First-principles data

Pb7Bi4Se13 [C2/m] by r²SCAN+rVV10 -> mean electron effective mass 0.16 m_e
O4SiTi [R3m, No. 160] by r²SCAN (remark: doubtful) -> mean electron effective mass 3.49 m_e